Computed values

According to r2SCAN meta-GGA, hcp-Ru STGB (11-21)[1-100] with In solute (substituting on the most compressed Ru site, one solute atom per 0.84 nm²) (remark: this method missed its lab check) has an E_seg relative to a substitutional site in bulk Ru (negative if bound) of -0.20 eV.